Simulation summary

optB86b-vdW run on rocksalt calcium selenide (Fm-3m) finished: formation enthalpy = -2.12 eV/atom [measured: formation enthalpy = -383.1 kJ/mol (powder, 298.15 K, recalculated from old calorimetry, sample of doubtful quality, solution calorimetry)]
MS2 run on SbF3 (Ama2) finished: formation enthalpy = -2.24 eV/atom [measured: formation enthalpy = -216.6 kcal/mol (298 K)]
AM05 run on CABB (Cs2AgBiBr6) (Fm-3m) finished: formation enthalpy = -1.10 eV/atom
vdW-DF2 run on LiBa4Ga5Se12 (P-421c) finished: formation enthalpy = -1.26 eV/atom
SCAN run on MnGa4 (Im-3m) finished: formation enthalpy = -0.13 eV/atom
vdW-DF3-opt2 run on NaSi3BO8 (P-1) finished: formation enthalpy = -2.77 eV/atom
PET-OMATPES (a learned potential that was trained on r²SCAN), at its own relaxed structure and not DFT's run on α-MnAs (P63/mmc) finished: formation enthalpy = -0.53 eV/atom [measured: formation enthalpy = -14 kcal/mol (298 K)]
AM05 run on IrAs3 (Im-3) finished: formation enthalpy = -0.43 eV/atom
BLYP run on cadmium(II) chloride (CdCl2) (R-3m) (remark: it relaxed far from the starting structure) finished: formation enthalpy = -1.14 eV/atom [measured: formation enthalpy = -389 kJ/mol (C19, 298 K)]
r²SCAN run on B2 LuIr (Pm-3m) finished: formation enthalpy = -0.99 eV/atom [measured: formation enthalpy = -171 kJ/mol (298 K, high temperature calorimetry)]
r²SCAN, corrected for spin-orbit coupling run on SmBiW2O9 (Pnma) finished: formation enthalpy = -2.46 eV/atom
r²SCAN run on spinel disodium tungstate finished: formation enthalpy = -2.34 eV/atom [measured: formation enthalpy = -369 kcal/mol, or -2.29 eV/atom (298 K)]